DFT results

According to r²SCAN, CuHgMgSc (space group F-43m) has a bulk modulus of 83 GPa.
At the r²SCAN+rVV10 level, ClKO4Si2 (space group R-3m) shows a bulk modulus of 39 GPa.
At the r²SCAN+rVV10 level, Hg4B6O11 (space group C2) shows a bulk modulus of 41 GPa.
At the r²SCAN level, LaNi (space group Cmcm) shows a bulk modulus of 54 GPa.
According to r²SCAN+rVV10, Cs3O18Sb5Zn4 (space group P-62c) has a bulk modulus of 58 GPa.
At the r²SCAN level, BaCuAs (space group P63/mmc) shows a bulk modulus of 57 GPa.
At the r²SCAN+U level, Al3O6V (space group R3) shows a bulk modulus of 246 GPa.
As measured, NiS2 (Pa-3) has a bulk modulus of 109 GPa (vaesite, linear P-V fit to 4 GPa, static compression). At the r²SCAN level, pyrite-type NiS2 (space group Pa-3) shows a bulk modulus of 94 GPa.